the As(NH2) + H channel of gas-phase AsH(NH2) dissociation was studied in CCSD(T)//ωB97X-D3(BJ) (remark: not checked against measurements; a ground state's spin is unsure), where its bond dissociation energy at 0 K equals 2.88 eV.

aqueous [Fe(NH3)3(OH)(H2O)2]⁺ (octahedral, quintet) was studied in ωB97M-V/SMD//B3LYP-D4 with 12 explicit outer waters, where its total IAO charge on the outer water molecules equals -0.03 e.